{"formula": "Ta2AgSb3", "sg": "#115", "case": "V_Sb⁰ (5-fold site), 24-atom cell, from the pure elements", "xc": "rVV10", "remark": "doubtful: it includes the strain energy of another functional's geometry", "formation energy [eV]": 2.94}
{"formula": "ZrCo2Si2", "sg": "#139", "case": "V_Co⁰, 25-atom cell, from the pure elements", "xc": "PET-OMat-S (machine-learned potential)", "formation energy [eV]": 1.31}
{"formula": "ordered Hf0.75Zr0.25O2", "sg": "#121", "case": "Hf_i⁰, 24-atom cell, from the pure elements", "xc": "DFT (PBE)", "remark": "doubtful: it includes the strain energy of another functional's geometry", "formation energy [eV]": 4.07}
{"formula": "MnSiO4", "sg": "#65", "case": "V_Mn⁰, 36-atom cell, from the pure elements", "xc": "DFT (PBE)", "formation energy [eV]": 8.71}
{"formula": "ordered In0.75Ga0.25P0.25Sb0.75", "sg": "#25", "case": "V_Sb⁰ (site 1 of 3), 32-atom cell, from the pure elements", "xc": "r2SCAN meta-GGA", "remark": "doubtful: it includes the strain energy of another functional's geometry", "formation energy [eV]": 2.28}
{"formula": "AlB2-type YB2", "sg": "P6/mmm", "case": "neutral Y vacancy, 24-atom cell, Y-rich", "xc": "TPSS", "remark": "doubtful: it includes the strain energy of another functional's geometry", "formation energy [eV]": 4.85}
{"formula": "Ti2CuAl", "sg": "P4/mmm", "case": "neutral B interstitial, 32-atom cell, from the pure elements", "xc": "r2SCAN meta-GGA", "remark": "doubtful: it includes the strain energy of another functional's geometry", "formation energy [eV]": 0.67}
{"formula": "Zn4CdMgO6", "sg": "#10", "case": "V_O⁰ (site 3 of 4), 24-atom cell, from the pure elements", "xc": "MACE-MPA-0 (machine-learned potential)", "formation energy [eV]": 4.58}
{"formula": "2H-aluminium phosphide", "case": "O_i⁰, 48-atom cell, P-rich", "xc": "PW91", "remark": "doubtful: it includes the strain energy of another functional's geometry", "formation energy [eV]": -1.57}
{"formula": "α-trisilicon tetranitride", "case": "V_Si⁰ (site 2 of 2), 28-atom cell, N-rich", "xc": "DFT (PBEsol)", "formation energy [eV]": 9.04}
{"formula": "WMo3Se3Te5", "sg": "P3m1", "case": "neutral Se vacancy (site 3 of 3), 36-atom cell, from the pure elements", "xc": "MACE-MPA-0 (machine-learned potential)", "remark": "doubtful: it includes the strain energy of another functional's geometry", "formation energy [eV]": 2.63}
{"formula": "GaIn2AsSb2", "sg": "#6", "case": "V_In⁰ (site 2 of 4), 24-atom cell, from the pure elements", "xc": "DFT (PBEsol)", "remark": "doubtful: it includes the strain energy of another functional's geometry", "formation energy [eV]": 2.57}
{"formula": "ordered SnSSe0.5Te0.5", "sg": "#156", "case": "S_Sn⁰ (next to 3 Se and 3 Te), under -0.75% of biaxial strain in the (0001) plane (on the ordered crystal's own axes), 24-atom cell, from the pure elements", "xc": "MACE-MPA-0 (machine-learned potential)", "remark": "doubtful: it includes the strain energy of another functional's geometry", "formation energy [eV]": 1.58}
{"formula": "wurtzite AlN", "sg": "P63mc", "case": "neutral N vacancy, 48-atom cell, Al-rich", "xc": "PET-OMat-S+D3(BJ) (machine-learned potential)", "formation energy [eV]": 1.59}
{"formula": "AlGa4InN6", "sg": "#8", "case": "O_i⁰, 36-atom cell, from the pure elements", "xc": "DFT (PBE)", "remark": "doubtful: it includes the strain energy of another functional's geometry", "formation energy [eV]": 1.96}
{"formula": "MoTi2Si6", "sg": "#21", "case": "V_Mo⁰, 36-atom cell, from the pure elements", "xc": "optB88-vdW", "remark": "doubtful: it includes the strain energy of another functional's geometry", "formation energy [eV]": 3.49}
{"formula": "Al4AsSb3", "sg": "I-42m", "case": "neutral Sb-on-Al antisite, 32-atom cell, from the pure elements", "xc": "r2SCAN meta-GGA", "formation energy [eV]": 2.14}
{"formula": "Ge7C", "sg": "#156", "case": "V_C⁰, 32-atom cell, C-rich", "xc": "DFT-LDA", "remark": "doubtful: it includes the strain energy of another functional's geometry", "formation energy [eV]": -2.22}
{"formula": "RuBiO3", "sg": "#161", "case": "Ru_Bi⁰, 30-atom cell, from the pure elements", "xc": "SevenNet-0 (machine-learned potential)", "remark": "doubtful: it relaxed to a cell whose proportions differ from the given one's by over 8%", "formation energy [eV]": 1.40}
{"formula": "Os", "sg": "P63/mmc", "case": "neutral C interstitial, 36-atom cell, from the pure elements", "xc": "MACE-MPA-0 (machine-learned potential)", "formation energy [eV]": 2.92}
{"formula": "NbTaO5", "sg": "#6", "case": "V_O⁰ (next to 2 Ta), 28-atom cell, from the pure elements", "xc": "DFT (PBEsol)", "formation energy [eV]": 5.22}
{"formula": "ordered Mg0.75Zn0.25O", "sg": "#221", "case": "V_O⁰ (next to 6 Mg), 32-atom cell, from the pure elements", "xc": "MACE-MPA-0+D3(BJ) (machine-learned potential)", "formation energy [eV]": 7.81}
{"formula": "pyrite-type platinum diantimonide", "case": "V_Pt⁰, 24-atom cell, Sb-rich", "xc": "r2SCAN meta-GGA", "formation energy [eV]": 2.12}
{"formula": "AlPS2Se2", "sg": "#81", "case": "Al_P⁰, 24-atom cell, from the pure elements", "xc": "SevenNet-l3i5 (machine-learned potential)", "remark": "doubtful: it includes the strain energy of another functional's geometry", "formation energy [eV]": -0.43}